Computed values

PBE predicts that Al₂NP (space group P3m1, No. 156) (-1.2% uniaxial deformation along [11̄00]) has a mean transverse normal strain of 0.294 %. PBEsol gives MoTiBa₂O₆ (space group P4/mmm, No. 123) (-3.6% uniaxial deformation along [110]) a mean transverse normal strain of 1.010 %. PBEsol predicts that KNaNiF4 (space group I4mm) (+2% uniaxial strain along [110]) has a mean transverse normal strain of -0.661 %. PBE gives CrAgCs₂Cl₆ (space group P3̄m1, No. 164) (-2% uniaxial deformation along [112̄0]) a mean transverse normal strain of 0.385 %. PBEsol predicts that ZnHgSSe (space group R3m, No. 160) (+1% uniaxial deformation along [0001]) has a mean transverse normal strain of -0.306 %. r2SCAN gives SnCuAg (space group I4/mmm, No. 139) (+2% uniaxial deformation along [110]) a mean transverse normal strain of -0.630 %. PBEsol predicts that PbSrGe₂O₆ (space group P4/mmm, No. 123) (+2.25% uniaxial deformation along [001]) has a mean transverse normal strain of -0.612 %. PBE+D3(BJ) gives W₃NbSSe₇ (space group P3m1, No. 156) (+1% uniaxial deformation along [11̄00]) a mean transverse normal strain of -0.174 %. PBE predicts that VGaC₂ (space group P3m1, No. 156) (-0.75% uniaxial deformation along [0001]) has a mean transverse normal strain of 0.172 %. PBEsol gives Zn₄CdMgO₆ (space group P3m1, No. 156) (+1% uniaxial deformation along [11̄00]) a mean transverse normal strain of -0.365 %. PBE predicts that TiTa₂C₃ (space group P3̄m1, No. 164) (-3.6% uniaxial deformation along [0001]) has a mean transverse normal strain of 0.900 %. PBEsol predicts that Ta₆AsP₅ (space group P6̄2m, No. 189) (+2% uniaxial deformation along [0001]) has a mean transverse normal strain of -0.762 %. PBE gives Co3Al (space group P-3m1) (-1% uniaxial strain along [11-20]) a mean transverse normal strain of 0.269 %. rev-vdW-DF2 gives Sc₂Ge₂Te₅ (space group P3̄m1, No. 164) (+0.5% uniaxial deformation along [11̄00]) a mean transverse normal strain of -0.123 %. PBE gives HfNbO4 (space group P-4m2) (-1.2% uniaxial strain along [110]) a mean transverse normal strain of 0.345 %. PBEsol gives 4H-SiC (space group P6₃mc, No. 186) (-0.5% uniaxial deformation along [0001]) a mean transverse normal strain of 0.049 %.